{"formula": "Sc2OsCu", "sg": "P4/mmm", "xc": "DFT-HSE06", "atomic volume [Å³/atom]": 17.2}
{"formula": "BrF3PdTl2", "sg": "Amm2, #38", "xc": "MS0", "atomic volume [Å³/atom]": 22.7}
{"formula": "Cr5CsTe8", "sg": "C2/m, #12", "case": "at 0.5 GPa", "xc": "DFT-PBEsol", "atomic volume [Å³/atom]": 25.9}
{"formula": "AsNb9O25", "sg": "P4/n, #85", "case": "+3% uniaxial strain along [110]", "xc": "DFT-r2SCAN", "atomic volume [Å³/atom]": 13.7}